Computed values

Crystal & System & Theory & Remark & Result \\
\hline
wz-AlN with a cation-site Lu concentration of 8.33% & (0001) film at -2% biaxial strain, one quasi-random Al44Lu4N48 cell & HSE06 on r²SCAN+rVV10 geometries & this method missed its lab check & calculated band gap (counting any defect levels) 5.4 eV \\
layered hexagonal (held flat) GaN with Lu on 4.17% of the cation sites & stress-free, one quasi-random Ga46Lu2N48 cell & HSE06 on r²SCAN+rVV10 geometries & this method missed its lab check & calculated band gap (counting any defect levels) 2.7 eV \\
Hf$_{0.5}$Zr$_{0.5}$O$_2$ (polar orthorhombic Pca2₁) doped with In on 12.5% of the cation sublattice and charge-balanced by vacancies on 3.12% of O sites & stress-free, one quasi-random Hf14Zr14In4O62 cell, uniform polarization reversal with oxygen crossing the cation planes, through Pbcm & HSE06 on r²SCAN+rVV10 geometries & - & calculated band gap (at the transition state) 4.2 eV \\
vacancy-compensated N-doped tetragonal HfO$_2$ (P42/nmc), with N on 3.12% of anion sites and vacancies on 1.56% of O sites & clamped to the polar phase's (111) plane at -2% biaxial strain, in its own lowest orientation, Hf32O61N2 cell & LDA & not checked against measurements; the tetragonal cell is distorted, and is tetragonal only on average & calculated band gap (counting any defect levels) 3.8 eV \\
TiO$_2$ (anatase) & (001) film strained 50% of the way to the lattice of SrVO3, space group I41/amd & HSE06 on r²SCAN+rVV10 geometries & not checked against measurements & calculated band gap 3.6 eV \\
perovskite SrHfO3 with 2 Ba for Sr in 8 formula units & one quasi-random cell, stress-free, space group P21/m & DD-PBE0 on r²SCAN+rVV10 geometries & not checked against measurements & calculated band gap 6.1 eV \\
vacancy-compensated Sc-doped Hf$_{0.5}$Zr$_{0.5}$O$_2$ (monoclinic, P21/c) with 6.25% Sc on cation sites and 1.56% vacancies on O sites & clamped to the polar phase's (001) plane at +1% biaxial strain, in its own lowest orientation, one quasi-random Hf15Zr15Sc2O63 cell & r2SCAN & not checked against measurements & calculated band gap (counting any defect levels) 4.0 eV \\
tetragonal (P42/nmc) HfO2 with La on 3.12% of the cation sites and F on 1.56% of the anion sites & stress-free, one quasi-random Hf31LaO63F cell & r2SCAN & not checked against measurements & calculated band gap (counting any defect levels) 5.1 eV \\
180° polarization domain wall on (21$\bar{3}$0) in wurtzite-structure BN & an IDB* with a kink every 2½ cells, whose step moves those kinks, at -4% biaxial strain across the polar axis & HSE06 on r²SCAN+rVV10 geometries & not checked against measurements; small changes of the gap are unreliable & calculated band gap (of a single domain, on the supercell's k-mesh) 6.2 eV; calculated band gap (with the walls, on the supercell's k-mesh) 6.2 eV; valence band edge relative to a single domain's -0.02 eV; conduction band edge relative to a single domain's 0.05 eV \\
Bi-substituted anatase TiO$_2$ with 2 Bi on the Ti sublattice and 1 vacancy on the O sublattice per 8 f.u. & lowest arrangement found, stress-free, space group P-1 & r²SCAN+rVV10 & not checked against measurements; the anatase cell is probably only metastable & calculated band gap 2.6 eV \\
bilayer HfSe$_2$ stacked AbC AcB with one layer rotated in plane by 180° & at +2% biaxial strain, sites lettered from the bottom, anions in capitals & optB86b-vdW & not checked against measurements & calculated band gap 0.7 eV \\
aluminum- and yttrium-doped Pca2_1 Hf$_{0.5}$Zr$_{0.5}$O$_2$ with the two dopants on 6.25% and 6.25% of the cation sites respectively and 3.12% of the O sites vacant for charge compensation & stress-free, one quasi-random Hf14Zr14Al2Y2O62 cell & HSE06 on r²SCAN+rVV10 geometries & not checked against measurements & calculated band gap (counting any defect levels) 5.1 eV \\